Computed values

Compound  Symmetry  System  Functional  Remark  Result
Mg3Cu5O8  Pm  -  PBEsol  -  magnetization M 0.1 Bohr magnetons per atom
Sr2CrReO6  Fm-3m  +1.2% biaxial strain in the (110) plane  PBEsol  doubtful  average volume per atom 12 Å³/atom
AlVO3  R3c  -  PBE  -  density of states within about 0.2 eV of the Fermi energy 0.616 states/eV per atom; spin polarization near E_F 100 %; maximum local spin moment 2.106 μ_B
demicheleite-(Cl) (BiSCl)  -  pressurized to 3 GPa  PBE+D3(BJ)  -  m_h* (harmonic average over directions) 0.580 mₑ
ordered AlP0.8As0.2  I-4m2  -  PET-OMAD-S (machine-learned potential)  -  formation energy from the elements -0.5 eV per atom
cubic PbTiO3  -  -  r2SCAN  -  calculated minimum direct energy gap 1.964 eV
Sr2HfRuO6  I4/m  +3.38% shear strain between [110] and [001]  PBE  -  magnetization M 0.2 Bohr magnetons per atom
AgYS2  R-3m  -  PBEsol  -  bulk modulus B_0 78 GPa